Calculated properties

compound, case, functional, remark, relative energy with respect to the ferroelectric Pca2_1 phase [meV per formula unit]
"t-HfO2 (space group P42/nmc) with 6.25% Ce placed in adjacent cation planes in turn, the planes perpendicular to b of the polar phase", "variable-cell relaxation to zero stress, Hf30Ce2O64 supercell", GGA-PBEsol, the same calculation in r2SCAN+rVV10 missed its lab check, 62.1
"P21/c HfO2 with 18.8% of the cations replaced by Yb, charge-balanced by O vacancies at 4.69% site concentration", "0 GPa, Hf26Yb6O61 quasirandom supercell, single configuration", r2SCAN+rVV10, not checked against measurements; the polar phase is strongly distorted; a more distorted form of the stress-free polar phase is lower, -11.1
monoclinic (P21/c) HfO2 with V on 12.5% of the cation sites and compensating vacancies on 3.12% of the cation sites, "stress-free, one quasi-random Hf27V4O64 cell", LDA, not checked against measurements, -54.9
"antipolar orthorhombic (Pbca) HfO2 with Zr on 75% of the cation sites, with the dopants filling adjacent cation planes in turn, normal to the polar phase's a axis", "stress-free, Zr24Hf8O64 cell", r2SCAN+rVV10, not checked against measurements, -15.5
"antipolar orthorhombic (Pbca) ZrO2 with Y on 6.25% of the cation sites, Ge on 3.12% of the cation sites and compensating vacancies on 1.56% of the O sites", "stress-free, one quasi-random Zr29Y2GeO63 cell", LDA, not checked against measurements, -6.0
ZrO2 in the tetragonal P42/nmc phase with 9.38% cerium substitution on the cation sublattice, "0 GPa, Zr29Ce3O64 quasirandom supercell, single configuration", LDA, the same calculation in r2SCAN+rVV10 missed its lab check, -13.7
"HfO2 + 6.25 at.% Sr (cation basis), orthorhombic Pbca, antipolar, with 3.12% of O sites empty to balance the dopant charge", "0 GPa, Hf30Sr2O62 quasirandom supercell, single configuration", r2SCAN+rVV10, not checked against measurements, -25.4
non-polar orthorhombic (Pbcn) HfO2 with Bi on 12.5% of the cation sites and compensating vacancies on 3.12% of the O sites, "stress-free, one quasi-random Hf28Bi4O62 cell", HSE06 on r2SCAN+rVV10 geometries, not checked against measurements, -17.0
"La,Mo co-doped antipolar orthorhombic Pbca HfO2 with 6.25% La and 3.12% Mo on the cation sites", "0 GPa, Hf29La2MoO64 quasirandom supercell, single configuration", LDA, not checked against measurements, -18.6
"ZrO2 + 9.38 at.% Zn (cation basis), orthorhombic Pbca, antipolar, with 4.69% of O sites empty to balance the dopant charge", "0 GPa, Zr29Zn3O61 quasirandom supercell, single configuration", r2SCAN+rVV10, not checked against measurements, -17.4
"monoclinic (P21/c) phase of HfO2 doped with Zr at 25% of cation sites in a planar arrangement filling adjacent cation layers in sequence, perpendicular to the polar phase's c axis", "variable-cell relaxation to zero stress, Hf24Zr8O64 supercell", HSE06 on r2SCAN+rVV10 geometries, not checked against measurements, -67.3
"m-phase (P21/c) HfO2 containing 6.25 at.% Al on a cation basis and compensating V_O on 1.56% of the O sites, with Al successively filling adjacent cation planes parallel to (001) of the polar phase", "variable-cell relaxation to zero stress, Hf30Al2O63 supercell", r2SCAN+rVV10, not checked against measurements, -36.5